{"formula": "cleavage of the Zn(NiPr2)–Cl bond in gas-phase ZnCl(NiPr2)", "xc": "PBE0-D3(BJ)//ωB97X-D3(BJ)", "remark": "not checked against measurements", "bond dissociation energy at 0 K [eV]": 4.63}
{"formula": "gas-phase dissociation InBr3(OMe2) → InBr2(OMe2) + Br", "xc": "B2GP-PLYP-D3(BJ)//ωB97X-D3(BJ)", "remark": "not checked against measurements", "bond dissociation energy at 0 K [eV]": 3.43}
{"formula": "the gas-phase dissociation GaCl2I → GaCl2 + I", "xc": "CCSD(T)//ωB97X-D3(BJ)", "remark": "not checked against measurements", "bond dissociation energy at 0 K [eV]": 2.91}
{"formula": "gas-phase dissociation GeH3Ph → GeH2Ph + H", "xc": "PBE0-D3(BJ)//ωB97X-D3(BJ)", "remark": "not checked against measurements", "bond dissociation energy at 0 K [eV]": 3.37}
{"formula": "gas-phase dissociation AlH(NHMe) → AlH + NHMe", "xc": "B2GP-PLYP-D3(BJ)//ωB97X-D3(BJ)", "remark": "not checked against measurements", "bond dissociation energy at 0 K [eV]": 2.81}
{"formula": "the gas-phase dissociation W(NtBu)2(NMe2)2 → W(NtBu)(NMe2)2 + NtBu", "xc": "r2SCAN-D4//ωB97X-D3(BJ)", "remark": "not checked against measurements", "bond dissociation energy at 0 K [eV]": 5.42}
{"formula": "gas-phase dissociation BCl2(OEt) → BCl(OEt) + Cl", "xc": "ωB97M-V//ωB97X-D3(BJ)", "remark": "not checked against measurements", "bond dissociation energy at 0 K [eV]": 5.24}
{"formula": "gas-phase dissociation SiEt(OMe)3 → SiEt(OMe)2 + OCH3", "xc": "B2GP-PLYP-D3(BJ)//ωB97X-D3(BJ)", "remark": "not checked against measurements", "bond dissociation energy at 0 K [eV]": 5.22}
{"formula": "gas-phase dissociation SiEtF → SiEt + F", "xc": "CCSD(T)//ωB97X-D3(BJ)", "remark": "not checked against measurements", "bond dissociation energy at 0 K [eV]": 6.30}
{"formula": "gas-phase dissociation V(O)Me3 → V(O)Me2 + CH3", "xc": "B2GP-PLYP-D3(BJ)//ωB97X-D3(BJ)", "remark": "not checked against measurements", "bond dissociation energy at 0 K [eV]": 2.71}
{"formula": "cleavage of the AlHCl–H bond in gas-phase AlH2Cl", "xc": "B2GP-PLYP-D3(BJ)//ωB97X-D3(BJ)", "remark": "not checked against measurements", "bond dissociation energy at 0 K [eV]": 3.47}
{"formula": "cleavage of the CrH–H bond in gas-phase CrH2", "xc": "r2SCAN-D4//ωB97X-D3(BJ)", "remark": "not checked against measurements", "bond dissociation energy at 0 K [eV]": 2.07}
{"formula": "cleavage of the CrO2(NH2)–Cl bond in gas-phase CrO2Cl(NH2)", "xc": "CCSD(T)//ωB97X-D3(BJ)", "remark": "not checked against measurements; some of this molecule's thresholds have a large triples correction; spin-contaminated", "bond dissociation energy at 0 K [eV]": 3.40}
{"formula": "the gas-phase dissociation BMe2(SMe) → BMe(SMe) + CH3", "xc": "PBE0-D3(BJ)//ωB97X-D3(BJ)", "remark": "not checked against measurements", "bond dissociation energy at 0 K [eV]": 4.19}
{"formula": "gas-phase dissociation BF3(PMe3) → BF2(PMe3) + F", "xc": "r2SCAN-D4//ωB97X-D3(BJ)", "remark": "not checked against measurements", "bond dissociation energy at 0 K [eV]": 6.74}
{"formula": "the gas-phase dissociation Sr(allyl) → Sr + allyl", "xc": "CCSD(T)//ωB97X-D3(BJ)", "remark": "not checked against measurements", "bond dissociation energy at 0 K [eV]": 1.50}